First-principles data

formula & case & functional & isotropic on-site force constant of Li [eV/Å²] \\
\hline
InAs & Li interstitial, charge state +1 & HSE06 & 2.2 \\